Mg5Rh6Tl in Immm was studied in DFT-r2SCAN, where its bulk modulus equals 134 GPa.
Within DFT-r2SCAN, Cu4Se5S in Pmmn is found to have a bulk modulus of 72 GPa.
Within DFT-r2SCAN, aragonite-type neodymium borate is found to have a bulk modulus of 124 GPa.
HfTa2Sb in Cmcm (spin-paired calculation) was studied in DFT-r2SCAN, where its bulk modulus equals 165 GPa.
RuSbAs in P2_1/c was studied in r2SCAN+rVV10, where its bulk modulus equals 146 GPa.
Within DFT-r2SCAN, Ge15Si in F-43m is found to have a bulk modulus of 73 GPa.
Ti2NbO3 in P-62m was studied in r2SCAN+U, where its bulk modulus equals 200 GPa.
Within DFT-r2SCAN, GaAl2C in P-3m1 is found to have a bulk modulus of 103 GPa.
V2MnOs in Fm-3m was studied in DFT-r2SCAN, where its bulk modulus equals 171 GPa.
Na3AlF6 (sodium aluminum hexafluoride) in R3 was studied in DFT-r2SCAN, where its bulk modulus equals 55 GPa.
Within DFT-PBEsol, Hf4InGaC2 in P-6m2 is found to have a bulk modulus of 145 GPa.
AcAl2N3 in Cmc21 was studied in DFT-r2SCAN, where its bulk modulus equals 147 GPa.
Within DFT-r2SCAN, Mn10FeGe9N20 in I-4 is found to have a bulk modulus of 168 GPa.
Within DFT-r2SCAN, Ag3Sb3Te2 in P4/mmm is found to have a bulk modulus of 63 GPa.
monocalcium silicate-walstromite was studied in DFT-r2SCAN, where its bulk modulus equals 83 GPa. As measured, CaSiO3 (perovskite, Pm-3m) has a bulk modulus of 246 GPa (from high-pressure compression data, K0' = 4, not quenchable).
Within DFT-r2SCAN, V3O4 in I4_132 is found to have a bulk modulus of 162 GPa.
Within DFT-PBEsol, Sc3Zn2Al6Ge in Pmmm is found to have a bulk modulus of 91 GPa.
Within DFT-r2SCAN, AlHF2 in C2/c is found to have a bulk modulus of 41 GPa.
TlGa3Al4I16 in P1 was studied in DFT-r2SCAN, where its bulk modulus equals 5 GPa.
Within DFT-r2SCAN, Pt4InBiTe2 in P-6m2 is found to have a bulk modulus of 127 GPa.
Within DFT-r2SCAN, Dy2MgCu2 in P4/mbm is found to have a bulk modulus of 67 GPa.
Within r2SCAN+rVV10, AgP2 (silver diphosphide) in P2_1/c is found to have a bulk modulus of 78 GPa.
Within DFT-r2SCAN, Co9Al7 in Pm-3m is found to have a bulk modulus of 180 GPa.
PtS2 (platinum disulphide) in Fd-3m was studied in r2SCAN+rVV10, where its bulk modulus equals 62 GPa.